Simulation summary

Within SevenNet-l3i5 (machine-learned potential), Hf₂ZrTaTi₈ (space group C2/m, #12) is found to have a bulk elastic modulus of 112 GPa. Cd₅ZnS₄Se₂ (space group Pmm2, #25) was studied in SevenNet-0 (machine-learned potential), where its bulk elastic modulus equals 51 GPa. In₃GaBi₄ (space group I4̄2m, #121) was studied in DFT-PBEsol, where its bulk elastic modulus equals 37 GPa. Within DFT-PBEsol, Hf4ZnO2S (space group P-6m2) is found to have a bulk elastic modulus of 166 GPa. Sc2PdCu (space group P4/mmm) was studied in hybrid DFT (HSE06), where its bulk elastic modulus equals 102 GPa. Within hybrid DFT (HSE06), CsCu₃SSe (space group P3m1, #156) is found to have a bulk elastic modulus of 13 GPa. Within DFT-PBEsol, Ni₂TaAl₃ (space group Cmmm, #65) is found to have a bulk elastic modulus of 163 GPa. Within DFT-PBEsol, BaPbPtO₃ (space group C2/m, #12) is found to have a bulk elastic modulus of 90 GPa. Within DFT-PBEsol, Sr₂PdSe (space group R3̄m, #166) is found to have a bulk elastic modulus of 42 GPa. Sc₂AlN₃ (space group C2/m, #12) was studied in PET-OMAD-S (machine-learned potential), where its bulk elastic modulus equals 211 GPa. Within DFT-PBEsol, ScPd₄CuGa₂ (space group P4/mmm, #123) is found to have a bulk elastic modulus of 162 GPa. Ti3VCN3 (space group P4mm) was studied in DFT-PBEsol, where its bulk elastic modulus equals 300 GPa. RbLi2Bi (space group Pmmn) was studied in DFT-PBEsol, where its bulk elastic modulus equals 16 GPa. V₄Cu₂CN (space group P3̄m1, #164) was studied in DFT-PBEsol, where its bulk elastic modulus equals 198 GPa. ZrRh₂Cu (space group Fm3̄m, #225) was studied in hybrid DFT (HSE06), where its bulk elastic modulus equals 189 GPa. CdInSbSe (space group R3m, #160) was studied in DFT-PBEsol, where its bulk elastic modulus equals 46 GPa.